Simulation summary

the reaction RuCl4* → RuCl3* + Cl* on Ru/Si-terminated CsCl-type RuSi(110) precovered with 7.2 CH3 per nm², 0.97 nm² cell / harmonic transition-state theory on optB88-vdW//rev-vdW-DF2 (remark: the same calculation in rev-vdW-DF2 missed its lab check on clean surfaces' barriers; the surface itself rearranges; the layer rearranges into a higher form than its reference, and a lower one may exist; the saddle has no imaginary mode on a rigid slab; may be too fast, as any rise to the separated fragments isn't counted) / log10 of the forward rate constant in s⁻¹ (200 °C) 3.8 / log10 of the forward rate constant in s⁻¹ (300 °C) 5.3 / log10 of the forward rate constant in s⁻¹ (400 °C) 6.4
gas-phase silylation reaction SiH₂I₂ + SiHCl₃ → SiH₂ISiCl₃ + HI / PW6B95-D3(BJ)//ωB97X-D3(BJ) (remark: not checked against measurements) / activation enthalpy at 298 K (from separated reactants, singlet path) 214.6 kJ/mol
bare TiN(100), surface Ti atom (bonded to 5 N, and to Si of the adsorbate; level with the adsorbate-free surface's top heavy atom) beside the adsorbed product of the step SiH4 → SiH3* + H*, coverage 0.86 per nm² / r2SCAN on r2SCAN+rVV10 geometries (remark: the program warned about the relaxation's electronic state; the product may have lower forms) / Bader charge of Ti (ground state) 1.80 e / Bader charge of Ti (with the core hole, counting its charge) 1.41 e
cleavage of the Cd–Se bond by HBr in water for the Cd(OH)(H₂O)₂-SeH cluster model of CdSe, via initial addition of the incoming ligand to the metal, 1 M etchant as a preformed complex, 3 added explicit waters / ωB97M-V/C-PCM//B3LYP-D4 (remark: this method missed its lab check; includes the metal's uptake of water; the metal may hold too few waters) / Gibbs energy of the reactant complex relative to the separated reactants (25 °C) -91.4 kJ/mol / Gibbs energy of the first transition state relative to the separated reactants (Cd-Br forms, 25 °C) -89.8 kJ/mol / Gibbs energy of the intermediate relative to the separated reactants (with the bond whole and a new group other than water on the metal, 25 °C) -105.2 kJ/mol / Gibbs energy of the second transition state relative to the separated reactants (Cd-Se breaks, 25 °C) -54.1 kJ/mol / Gibbs energy of the product complex relative to the separated reactants (25 °C) -62.6 kJ/mol
Ti at the Σ5 (001) twist grain boundary in fcc Cu, substituting for Cu, 3.13 solute atoms per nm² / LDA + Landauer transport (remark: the same calculation in r2SCAN missed its lab check on pure metals' clean boundaries; what a magnetic solute adds depends strongly on the functional; the functionals differ on the solute's moment; may not be converged; its magnetic state is unsure) / specific resistance of one spin channel alone (spin up) 1.44 fΩ m² / specific resistance of one spin channel alone (spin down) 1.44 fΩ m²
monoclinic gallia, Si_Ga–Fe_Ga complex, charge +1, spin 5/2, on the Ga site with 4 O at a mean 1.84 Å and the Ga site with 6 O at a mean 2.00 Å, about Cs symmetry, nucleus: Si with 4 O at 1.65 Å, part of the defect, 3.29 Å from the atom with the most spin / r2SCAN on HSE06 geometries (remark: the isotropic part lacks core polarization) / isotropic ²⁹Si hyperfine coupling a -0.81 MHz / axial ²⁹Si hyperfine coupling b (A∥ = a + 2b) -0.38 MHz
H_i near the SiO₂/Si₀.₇₅Ge₀.₂₅(001) interface, Si₀.₇₅Ge₀.₂₅ strained to Si, distance to interface 2 = 1.0 Å, in a-SiO₂, CN(O) = 1 at q = +1, CN(Si) = 1 at q = -1 / HISS (remark: one site in one model; its rebonding leaves an atom further out short of a bond; the same calculation in HSE06 missed its lab check) / effective correlation energy U (charge 0) 0.17 eV
H in-diffusion at Si/Ti-terminated Ti₅Si₃(0001), 2.1 H/nm², most stable site at depth ≤ 2.15 Å → most stable site at 2.15–4.3 Å depth / BEEF-vdW on rescaled rev-vdW-DF2 geometries (remark: not checked against measurements) / overall barrier (without zero-point energy) 0.36 eV